Computed values

PET-MAD-S 1.6 (machine-learned potential) run on Ti3Ge5As [#5] (remark: without LO-TO splitting) finished: top optical phonon = 279 cm⁻¹
DFT-HSE06 run on ScBiS3 [#161], -0.8% uniaxial strain along [1-100] finished: mean transverse strain = 0.278 %
PBEsol+D3(BJ) run on CH4 [C2/c] finished: volume = 7.8 Å³ per atom
DFT-r2SCAN run on Rb2PbSe2O8 [#166] finished: volume = 16.3 Å³ per atom
r2SCAN+SOC run on Hg4SnSe5 [I4/mmm] finished: density of states within about 0.2 eV of the Fermi level = 0.258 states/eV per atom
Stillinger-Weber (force field) run on Hg2Cd2Se3Te [#6], +1.5% biaxial strain in the (100) plane (remark: without LO-TO splitting) finished: top optical phonon = 236 cm⁻¹
PET-OMAD-S (machine-learned potential) run on ordered In0.75Al0.25P [#121], -0.8% biaxial strain in the (100) plane finished: energy relative to the unstrained cell = 0.868 meV/atom, mean in-plane stress, positive in tension = -0.728 GPa
MACE-MPA-0 (machine-learned potential) run on YScSbAsO8 [#119] finished: volume = 13.5 Å³ per atom